Calculations on the etch step (*Si)SiF3 → *SiF + SiF2(g) (SiF2 leaving; once the site has reacted with 2 F2; Ge in place of one of the site's Si neighbours) on dimer-reconstructed Si(100)-(2×1) surface with each dimer atom capped by one F (1.18 nm² supercell) with transition-state theory on r2SCAN+rVV10 (remark: this method missed its lab check on barriers; the products lie above the transition state) yield a log10 of the rate coefficient for barrier crossing in s⁻¹ at 25 °C of -25.8, a log10 of the rate coefficient for barrier crossing in s⁻¹ at 250 °C of -9.1 and a log10 of the rate coefficient for barrier crossing in s⁻¹ at 600 °C of -0.2.

With transition-state theory on rev-vdW-DF2//r2SCAN+rVV10, we obtain for the reaction Si2H5* → SiH(SiH3)* + H* (decomposition of an adsorbed fragment; the group's H moves to a surface Si atom that is three or more bonds from its site, and its Si atom bonds to a surface Si atom that is bonded to its site) at the two atoms of one dimer (Si-Si2H5 and Si-H) on otherwise uncovered Si0.5Ge0.5(001)-2×1, commensurate with the silicon lattice at −2.0% strain (2.36 nm² supercell) (remark: r2SCAN+rVV10 missed its lab check on barriers; a lower path may exist; a spin crossing wasn't calculated; a structure isn't fully relaxed; one random arrangement of the alloy) a log10 of the rate coefficient for crossing the barrier, in s⁻¹, at 400 °C of 4.7, a log10 of the rate coefficient for crossing the barrier, in s⁻¹, at 600 °C of 6.6, a log10 of the rate coefficient for crossing the barrier, in s⁻¹, at 800 °C of 7.7 and a log10 of the rate coefficient for crossing the barrier, in s⁻¹, at 1000 °C of 8.5.

Calculations on the reaction O-SiH(NMe2)2* + H2O → O-SiH(NMe2)(OH)* + HNMe2 (co-reactant's ligand exchange; following O-H* + SiH(NMe2)3 → O-SiH(NMe2)2* + HNMe2; the grafted Si is bonded to one O of the surface) on amorphous SiO2 with 4.1 OH/nm² (1.45 nm² supercell) with transition-state theory on ωB97M-V//r2SCAN+rVV10 with a CCSD(T) cluster correction (remark: r2SCAN+rVV10 missed its lab check on barriers; a higher saddle may lie on the way; one patch of a glass that a learned potential made) yield a log10 of the surface reaction rate constant in s⁻¹, starting from the adsorbed state, at 300 °C of 9.3 and a log10 of the surface reaction rate constant in s⁻¹, starting from the adsorbed state, at 400 °C of 9.9.